Simulation summary

| crystal | symmetry | method | remark | barrier height min(Φe, Φh) from GaAs at the HSE06 level [eV] | hole barrier height Φh from GaAs (HSE06, most stable facet) [eV] | electron injection barrier from GaAs at the most stable face (HSE06) [eV] |
|---|---|---|---|---|---|---|
| (100) AgTbSe2 surface | I4_1md | band alignment (HSE06, as a correction to r²SCAN+rVV10) | a learned potential puts a cut that couldn't be used 0.10 J/m² lower; the crystal distorts in a learned potential; 4f levels left out | -0.79 | -0.79 | 0.79 |